DFT results

[DFT-PBEsol] H–Si(100)(2×1) with one Si–H bond per dimer atom, band of the Si-Si stretch of Si bonded to three C and Si (mixed with the motion of the slab's own bonds; one mode per cell) at the reacting site after the step Si-H* + SiMe3Cl → Si-SiMe3* + HCl, in-plane cell area of 1.2 nm² (remark: not checked against measurements; the product may have lower forms; less sure, as it couples to atoms that were held): surface-normal component of the infrared intensity per cell = 0.1 km/mol
[r2SCAN+rVV10] (0001)-oriented β-Si3N4 with 6.0 NH2 and 6.0 NH surface species per nm², band of the antisymmetric N-H stretch of weakly hydrogen-bonded NH2 bonded to Hf and Si (one mode per cell) at the reacting site after the step N-HfCl3* + NH3 → N-HfCl2(NH2)* + HCl (earlier: HfCl4 binds at N-H and loses Cl as HCl), in-plane cell area of 1.5 nm² (remark: not checked against measurements; the product may have lower forms): surface-normal component of the infrared intensity per cell = 6.9 km/mol
[DFT-PBEsol] α-cristobalite SiO2(101) with 4.9 single silanols per nm², band of the Si-O stretch of OH bonded to Si (mixed with the bend of OH bonded to Si; motion of the slab's own bonds; 5 modes per cell) at the reacting site before the step O-H* + HfCl4 → O-HfCl3* + HCl, 1.6 nm² cell (remark: not checked against measurements): surface-normal component of the infrared intensity per cell = 270 km/mol